Computed values

[BEEF-vdW] VSn₂S₆ (R3̄, rhombohedral), two-dimensional (2D) nanosheet, 1-layer slab: electronic DOS in a window of about ±0.2 eV centered on the Fermi energy = 0.360 states/eV per atom
[AM05] LaFeSn₃ (I4mm, tetragonal), nickel-on-iron substitution, 1-in-5 replacement (remark: doubtful: it includes the strain energy of another functional's geometry): substitution energy E_sub = -0.72 eV
[DFT-HSE06] ScPd₁₄Zn (P4/mmm, tetragonal), neutral boron interstitial, vs. pure elements, 32 atoms/cell (remark: doubtful: it includes the strain energy of another functional's geometry): formation enthalpy = -1.49 eV
[DFT-PBEsol] RuPtAl₄ (R3̄m, rhombohedral): electronic DOS in a window of about ±0.4 eV centered on the Fermi energy = 0.449 states/eV per atom